We ran DFT-r2SCAN on interstitial H in amorphous In-Zn oxide (In:Zn = 2:1) (charge +1, as a hydroxyl whose O is bonded to Zn at 2.11 Å, In at 2.35 Å, In at 2.44 Å, with the next O 2.59 Å from H) (remark: a learned potential made the glass; this method's wavenumbers just missed their lab check) and found that its harmonic ν(O-H) is 3665 cm-1, its bond length d(O-H) is 0.972 angstrom and its Bader net charge on hydrogen is 0.57 e.
We ran DFT-r2SCAN on a-InGaZnO$_4$:H_i (charge +1, hydroxyl O bonded to Ga at 1.95 Å and In at 2.24 and 2.57 Å, next O at 2.18 Å from H) (remark: a learned potential made the glass; this method's wavenumbers just missed their lab check) and found that its harmonic ν(O-H) is 3692 cm-1, its bond length d(O-H) is 0.969 angstrom and its Bader net charge on hydrogen is 0.59 e.
When H interstitial in amorphous In-Zn-O (In:Zn = 1:3) (charge state -1, H forms a hydroxyl on an O with two Zn neighbours (2.04, 2.14 Å) and one In (2.21 Å), nearest other O 1.53 Å from H) is calculated with DFT-r2SCAN (remark: a learned potential made the glass; this method's wavenumbers just missed their lab check), the harmonic ν(O-H) is 2730 cm-1, the bond length d(O-H) is 1.015 angstrom and the Bader net charge on hydrogen is 0.62 e.
When H interstitial in amorphous Ga-Zn-O (Ga:Zn = 1:5) (charge +1, hydroxyl O bonded to Ga at 1.90 Å and Zn at 2.19 and 2.41 Å, next O at 1.76 Å from H) is calculated with DFT-r2SCAN (remark: a learned potential made the glass; this method's wavenumbers just missed their lab check), the harmonic ν(O-H) is 3226 cm-1, the bond length d(O-H) is 0.991 angstrom and the Bader net charge on hydrogen is 0.62 e.